Computed values

Formula  Symmetry  Theory  Result
tetragonal CaMgPd6  P4/mmm, no. 123  HSE  calculated band gap 0.00 eV
rhombohedral Ge4SSeTe2  R3m, no. 160  rev-vdW-DF2  mean electron effective mass 0.28 m_e